Calculated properties

Task: estimate the DFT (PBE) result for a (110)-oriented surface of hafnium tin sulfide (HfSnS4) (Imma, No. 74) (thickness t = 7.7 Å) (remark: doubtful: it includes the strain energy of another functional's geometry).
Answer: E_surf 0.4 J/m2

Task: estimate the DFT (PBEsol) result for a (11-20)-oriented In4NAs3 surface (R3m, No. 160) (thickness t = 4.1 Å).
Answer: calculated bandgap energy 1.7 eV

Task: estimate the DFT (PBEsol) result for cesium strontium antimonide (Cs5Sr2Sb3) (I4/mmm, No. 139).
Answer: formation energy -0.7 eV per atom

Task: estimate the DFT (PBE) result for Ta2W2C3N (Fmm2, No. 42).
Answer: formation energy referenced to the Pmm2 phases of TaWN2 and TaWC2 -128.9 meV atom⁻¹

Task: estimate the DFT (PBEsol) result for a (100)-oriented surface of tantalum oxide (Ta2O5) (Cmmm, No. 65) (thickness t = 7.7 Å) (remark: doubtful: it includes the strain energy of another functional's geometry).
Answer: E_surf 0.7 J/m2

Task: estimate the DFT (LDA) result for palladium platinum germanide (Pd2Pt4Ge3) (Amm2, No. 38).
Answer: formation energy -0.4 eV per atom

Q: What does r2SCAN+D4 give for AuZn intermetallic (R-3m, No. 166)?
A: The electronic density of states near the Fermi level (within about 0.4 eV) is 0.221 states/eV per atom.

Q: What does DFT (PBEsol) give for a (10-10)-oriented surface of lutetium fluoride (LuF3) (P-3m1, No. 164) (thickness t = 13.2 Å) (remark: doubtful)?
A: The calculated direct gap Eg,dir is 7.261 eV.

Q: What does GFN1-xTB (tight binding) give for a neutral O interstitial in NbW2MoSe8 (Pmm2) (24-atom cell)?
A: The electronic density of states near the Fermi level (within about 0.4 eV) is 0.115 states/eV per atom.

Q: What does DFT (PBE) give for tantalum niobium oxide (TaNbO5) (P21/m, No. 11)?
A: The a-axis length is 3.871 Å, the b-axis length is 7.752 Å and the cell parameter along the c axis is 6.823 Å.

Task: estimate the DFT (LDA) result for a (11-20)-oriented PbSiGe2 surface (P3m1, No. 156) (thickness t = 10.6 Å) (remark: doubtful: it includes the strain energy of another functional's geometry).
Answer: E_surf 0.7 J/m2

Q: What does DFT (LDA) give for a (10-10)-oriented surface of MoRe intermetallic (R-3m, No. 166) (thickness t = 6.4 Å)?
A: The electronic density of states near the Fermi level (within about 0.2 eV) is 1.175 states/eV per atom.

Task: estimate the HSE06@PBE result for a neutral selenium-site vacancy (V_Se) in silver aluminum gallium selenide (Ag2AlGaSe4) (I-4, No. 82) (40-site supercell).
Answer: calculated largest Eg near the Fermi energy 1.998 eV and calculated energy gap between occupied and unoccupied states 1.998 eV

Q: What does DFT (PBE) give for zirconium incorporated on the titanium sublattice (Zr_Ti) (site 3 of 3) in TiCu intermetallic (Amm2, No. 38) (dopant: Zr, 5.56%)?
A: The electronic density of states near the Fermi level (within about 0.4 eV) is 1.011 states/eV per atom.

Q: What does PET-MAD-S 1.6 (machine-learned potential) give for a (11-20)-oriented Al2PAs surface (P3m1, No. 156) (thickness t = 4.0 Å)?
A: The E_surf is 0.7 J/m2.

Q: What does r2SCAN+D3(BJ) give for an isolated sheet of Sb2OS2 (C2/m, No. 12) (1-layer)?
A: The electron band mass is 0.56 mₑ.

Task: estimate the DFT (PBE) result for a neutral Ni-on-Si antisite in NiSi2 (I4/mcm) (under +0.8% of biaxial strain in the (001) plane, 24-atom cell).
Answer: electronic density of states near the Fermi level (within about 0.4 eV) 0.332 states/eV per atom

Task: estimate the DFT (r2SCAN) result for the (100) surface of Cu3Al4 (C2/m) (4.3 Å film).
Answer: E_surf 1.1 J/m2

Q: What does LAK give for a (010)-oriented surface of hafnium titanium oxide (HfTiO4) (Pc, No. 7) (thickness t = 10.5 Å)?
A: The E_vac − E_VBM is 8.4 eV.

Q: What does DFT (PBEsol) give for a (010)-oriented B27 TiSi surface (thickness t = 5.4 Å)?
A: The average nearest-neighbor distance is 2.432 Å, the slab thickness between the outermost nuclei is 3.858 Å and the shortest interatomic distance d_min is 2.363 Å.

Task: estimate the DFT (LDA) result for Ru3Co intermetallic (C2/m, No. 12) (remark: doubtful: it includes the strain energy of another functional's geometry).
Answer: formation energy 0.1 eV per atom

Task: estimate the DFT (LDA) result for Li2AgAu5 intermetallic (C222, No. 21).
Answer: electronic density of states near the Fermi level (within about 0.4 eV) 0.237 states/eV per atom and formation energy referenced to the I4/mmm phases of LiAg3 and LiAu3 -16.03 meV atom⁻¹

Q: What does revTPSS give for cadmium aluminum tin oxide (Cd3Al2SnO8) (Cm, No. 8)?
A: The electron band mass is 0.20 mₑ.

As measured, PbF2 (CaF2 type, Fm-3m) has a band gap of 5.0 eV (approximate).
Q: What does DFT (PBE) give for α-PbF2 (Pnma, No. 62)?
A: The calculated direct gap Eg,dir is 4.514 eV.

Q: What does PBEsol+D3 give for indium gallium sulfide (InGaS2) (P-3m1, No. 164)?
A: The hole effective mass mh* harmonically averaged over directions is 0.343 mₑ.

Q: What does DFT (PBEsol) give for bismuth incorporated on the tantalum sublattice (Bi_Ta) in tantalum molybdenum selenide (TaMoSe4) (P-6m2, No. 187) (1 out of 4) (remark: doubtful: it includes the strain energy of another functional's geometry)?
A: The substitution energy is 4.1 eV.

Task: estimate the DFT (LDA) result for Ti substituting for Ta in TaNb3CN3 (P4mm) (1 in 4).
Answer: electronic density of states near the Fermi level (within about 0.4 eV) 0.406 states/eV per atom

Q: What does DFT (PBEsol) give for a (010)-oriented M'-LuTaO4 surface (thickness t = 10.8 Å)?
A: The E_vac − E_CBM is 3.6 eV.

Task: estimate the EAM (force field) result for a (110)-oriented surface of PtAu intermetallic (P4/mmm, No. 123) (thickness t = 8.0 Å).
Answer: E_surf 1.5 J/m2

Task: estimate the DFT (PBE) result for a (11-20)-oriented surface of gallium aluminum nitride (GaAl3N4) (P3m1, No. 156) (thickness t = 4.7 Å).
Answer: E_surf 2.1 J/m2

Q: What does SCC-DFTB (tight binding) give for a neutral single vacancy (V_Ag) in Ag (27-site supercell)?
A: The electronic density of states near the Fermi level (within about 0.4 eV) is 0.387 states/eV per atom.

Q: What does DFT (PBE) give for W5Mo (Cmmm)?
A: The formation energy is 0.0 eV per atom.